Compound  Method  Remark  Result
reaction Ti(N(CH3)2)2(NH3)* → Ti(N(CH3)2)(NH3)* + N(CH3)2* on N/Ti-terminated TiN(100)  rev-vdW-DF2  a lower path, on which other bonds change too, may exist  length of the breaking Ti-N bond in the transition state 3.44 Å; magnitude of the imaginary frequency at the transition state in the rigid-slab approximation 89 cm-1; net QTAIM charge on the adsorbate in the transition state -0.10 e; zero-point vibrational energy correction to the forward reaction barrier -0.07 eV
the reaction Ti(N(CH3)2)2Cl2* + H* → Ti(N(CH3)2)Cl2* + HN(CH3)2* on Al-terminated γ-TiAl(110)  rev-vdW-DF2  -  length of the breaking Ti-N bond in the transition state 3.79 Å; N-H bond length in the transition state (forming bond) 1.50 Å; magnitude of the imaginary frequency at the transition state in the rigid-slab approximation 1280 cm-1; net QTAIM charge on the adsorbate in the transition state -1.63 e; zero-point vibrational energy correction to the forward reaction barrier -0.13 eV
reaction Ti(N(CH3)2)2* → Ti(N(CH3)2)* + N(CH3)2* on Al-terminated Al3Ti(110)  rev-vdW-DF2  -  length of the breaking Ti-N bond in the transition state 2.81 Å; magnitude of the imaginary frequency at the transition state in the rigid-slab approximation 135 cm-1; net QTAIM charge on the adsorbate in the transition state -0.76 e; zero-point vibrational energy correction to the forward reaction barrier -0.06 eV
reaction Ti(N(CH3)2)2* + H* → Ti(N(CH3)2)* + HN(CH3)2* on Si-terminated C54-TiSi2(111)  rev-vdW-DF2  the saddle is only one stage's, and another may be higher; DFT didn't follow the whole path  length of the breaking Ti-N bond in the transition state 2.04 Å; N-H bond length in the transition state (forming bond) 1.50 Å; magnitude of the imaginary frequency at the transition state in the rigid-slab approximation 1173 cm-1; net QTAIM charge on the adsorbate in the transition state 0.16 e; zero-point vibrational energy correction to the forward reaction barrier -0.07 eV